| Formula | Space group | Method | Remark | Mean atomic volume [Å3/atom] |
|---|---|---|---|---|
| Co₂HfS₈Zr₂ | C2/m, No. 12 | r2SCAN | doubtful: a missing or small moment may come from starting with too little spin, or none | 18.6 |
| In₂MoO₈Sb | Cmmm, No. 65 | r2SCAN | - | 12.2 |